Relaxed structures from a DFT study of Ga on Si's site next to a vacancy of C in SiC (P63mc); 4H polytype, on the C site with 4 Si at 1.89 Å and the Si site with 4 C at 1.89 to 1.90 Å

They can include metastable forms, forms that only their symmetry keeps from distorting, and reference structures, such as a clean host or a free molecule. Many lattices were held, and may come from another functional. Learned potentials proposed many of the starting structures, and made any amorphous part.

A supercell with the defect (79 C, 1 Ga and 79 Si atoms, charge -1), relaxed in r2SCAN:
159
Lattice="-6.1558 10.6622 0 7.6948 -2.6655 -10.0772 -12.3116 -5.3311 0" pbc="T T T"
Si -4.619 -2.673 -10.075
Si -1.536 -2.669 -10.075
Si 1.548 -2.686 -10.07
Si -6.163 -0.015 -10.076
Si -3.075 -0.009 -10.075
Si 3.071 -0.006 -10.074
Si 6.144 -0.012 -10.072
Si 1.527 2.667 -10.073
Si 4.606 2.659 -10.074
Si -0.019 5.33 -10.056
Si 3.064 5.332 -10.073
Si 1.535 7.994 -10.071
Si 4.595 -2.691 -10.046
Si -3.268 5.19 -10.009
C -6.149 -5.318 -8.185
C -3.07 -5.322 -8.19
C -7.701 -2.668 -8.186
C -4.612 -2.666 -8.187
C -1.522 -2.666 -8.187
C 1.589 -2.72 -8.178
C 4.655 -2.628 -8.166
C -9.22 0.005 -8.186
C -6.156 -0.011 -8.189
C -3.075 -0.015 -8.189
C 0.008 -0.001 -8.186
C 3.078 0.002 -8.185
C -4.624 2.613 -8.218
C -10.745 2.695 -8.185
C -7.688 2.666 -8.195
C -1.583 2.652 -8.224
C 1.528 2.678 -8.186
C -6.172 5.343 -8.218
C 0.087 5.408 -8.214
Si -4.562 4.452 -7.804
Si -4.607 -6.204 -7.558
Si 0.021 -3.56 -7.56
Si -6.154 -3.548 -7.559
Si -3.066 -3.549 -7.558
Si -7.694 -0.889 -7.56
Si -4.612 -0.89 -7.559
Si -1.534 -0.89 -7.559
Si 1.554 -0.909 -7.554
Si -9.225 1.784 -7.559
Si -6.155 1.771 -7.565
Si -3.074 1.77 -7.572
Si -0.03 1.807 -7.564
Si 3.063 1.781 -7.558
Si -7.687 4.441 -7.565
Si 1.535 4.464 -7.557
Si 0.036 7.133 -7.558
Si 4.625 -0.873 -7.55
Ga -1.594 4.605 -7.511
Si -2.959 7.058 -7.465
C -4.567 4.472 -5.772
C -7.691 -6.205 -5.658
C -3.074 -3.55 -5.663
C -9.241 -3.549 -5.664
C -6.155 -3.548 -5.664
C -10.772 -0.878 -5.657
C -7.693 -0.883 -5.664
C -4.615 -0.887 -5.663
C -1.54 -0.888 -5.66
C 1.536 -0.881 -5.66
C -12.306 1.788 -5.655
C -9.227 1.783 -5.664
C -6.15 1.786 -5.674
C -3.071 1.774 -5.669
C -0.01 1.79 -5.665
C -10.766 4.45 -5.664
C -7.681 4.445 -5.674
C -6.151 7.119 -5.662
C -3.066 7.148 -5.588
C -1.535 4.459 -5.526
Si -4.599 2.691 -5.087
Si -6.123 5.333 -5.084
Si -6.153 -5.326 -5.043
Si -7.699 -2.663 -5.045
Si -4.615 -2.663 -5.04
Si -1.539 -2.661 -5.03
Si -12.311 0.009 -5.013
Si -9.233 0.005 -5.04
Si -6.151 0.009 -5.045
Si -3.077 0 -5.031
Si -0.005 0.012 -5.043
Si 3.076 0.005 -5.039
Si -13.839 2.684 -5.016
Si -10.768 2.669 -5.039
Si -7.685 2.669 -5.044
Si -1.544 2.682 -5.024
Si 1.53 2.675 -5.044
Si -9.22 5.332 -5.046
Si -3.068 5.347 -5.021
Si -4.614 8.012 -5.021
C -9.24 -5.332 -3.151
C -10.781 -2.666 -3.154
C -7.704 -2.669 -3.159
C -4.629 -2.677 -3.153
C -6.154 0.001 -3.159
C -0.007 0.002 -3.151
C -10.768 2.663 -3.151
C -7.69 2.662 -3.155
C -4.615 2.674 -3.174
C -12.318 5.322 -3.16
C -9.226 5.324 -3.164
C -6.147 5.328 -3.175
C -12.303 0.006 -3.124
C -9.231 0.002 -3.149
C -3.085 -0.018 -3.131
C -13.847 2.667 -3.133
C -1.547 2.651 -3.129
C -3.094 5.335 -3.126
C -7.71 7.999 -3.131
C -4.629 8.001 -3.137
Si -10.779 -4.442 -2.521
Si -7.697 -4.447 -2.526
Si -12.319 -1.78 -2.514
Si -9.243 -1.777 -2.527
Si -6.165 -1.779 -2.534
Si -3.114 -1.799 -2.471
Si -13.855 0.885 -2.511
Si -10.768 0.888 -2.508
Si -7.689 0.885 -2.517
Si -4.617 0.892 -2.524
Si -1.548 0.878 -2.503
Si -12.309 3.544 -2.517
Si -9.229 3.548 -2.523
Si -15.394 3.552 -2.515
Si -6.151 3.556 -2.529
Si -3.083 3.554 -2.516
Si -10.774 6.2 -2.539
Si -7.691 6.214 -2.524
Si -4.624 6.221 -2.511
Si -6.165 8.889 -2.511
C -6.203 -1.775 -0.656
C -10.789 6.148 -0.675
C -10.778 -4.444 -0.626
C -12.323 -1.787 -0.619
C -9.257 -1.777 -0.638
C -13.859 0.876 -0.617
C -10.769 0.881 -0.617
C -7.686 0.88 -0.618
C -4.621 0.883 -0.623
C -1.554 0.866 -0.609
C -15.396 3.549 -0.622
C -12.319 3.521 -0.631
C -9.23 3.538 -0.634
C -3.087 3.546 -0.619
C -6.156 3.553 -0.629
C -13.855 6.211 -0.632
C -7.703 6.215 -0.627
C -4.628 6.22 -0.616
C -6.171 8.889 -0.629
C -9.323 8.83 -0.531
Si -10.782 -2.667 -0.002
Si -7.725 -2.663 -0.022
Si -7.694 2.66 0
Si -15.394 5.327 -0.005
Si -12.32 5.288 -0.02
Si -9.246 5.318 -0.004
